Calculated properties

## GaIn2Cd3P3Se3 in #8
MACE-MPA-0+D3(BJ) (machine-learned potential) results
V/N: 25.8 Å³/atom

## ordered W0.5Mo0.5Pt in #139
LDA (VWN)+SOC results
near-Fermi-level density of states (DOS, window half-width ≈ 0.2 eV): 0.754 states/eV per atom
average v_F: 3.681 10⁵ m/s